First-principles data

crystal; space group; case; theory; remark; result
Ag2BeSiTe4; I-4, no. 82; silicon-site tin (Sn_Si), 1 of 4 replaced; PBEsol; -; "computed max. energy gap near E_F 0.616 eV; computed HOMO-LUMO gap 0.616 eV"
TiVAs; P4/nmm; (100) surface, 7.1 Å film; PBEsol; -; density of states within about 0.2 eV of the Fermi energy 0.886 states/eV per atom
HfTiNi2; P21/m; (010) surface, 4.0 Å film; HISS; -; computed energy band gap 0.0 eV
Cu3TaSSe3; R3m; -; r²SCAN; -; "C33 62.90 GPa; C44 27.74 GPa; Poisson's ratio (Voigt–Reuss–Hill average) 0.239; polycrystalline longitudinal elastic wave velocity v_l 3.450 km/s; v_t (polycrystal) 2.022 km/s; Debye temperature Θ_D from the average sound velocity 237.2 K"
MgZn2O3; Pmn21; neutral Zn-on-Mg antisite, 48-atom cell, from the pure elements; PBEsol; -; E_f 2.3 eV
ZrHfSbAs; P-6m2, no. 187; (11-20) facet, thickness t = 3.9 Å; PET-OMat-S (machine-learned potential); -; specific surface energy 0.9 J/m²
HCdOF; Pmn21, no. 31; -; r²SCAN; -; heat of formation -1.7 eV per atom
zinc tantalate; P42/mnm, no. 136; (001) facet, thickness t = 13.7 Å; OFR2; doubtful: it includes the strain energy of another functional's geometry; specific surface energy 2.1 J/m²